[SCAN] Fe2RhPtB4 (iron rhodium platinum boride) [Pm]: magnetic moment = 0.21 μB/atom
[PBEsol+D3] HgCdSSe [P3m1], uniaxial strain ε = +0.8% along [0001]: lowest zone-centre optic mode frequency (negative when imaginary) = 27.44 cm⁻¹
[PET-OMat-S (machine-learned potential)] MnFe2Pt3 intermetallic [P4/mmm]: shear modulus (VRH average) = 74.36 GPa, aggregate Young's modulus Y (VRH) = 197.0 GPa, C11 = 308.4 GPa, C12 = 92.31 GPa, C13 = 157.4 GPa, C33 = 257.4 GPa
[GW (G₀W₀@PBE)] rhombohedral molybdenum(IV) sulfide, -0.75% (0001) biaxial strain: calculated electronic band gap = 1.16 eV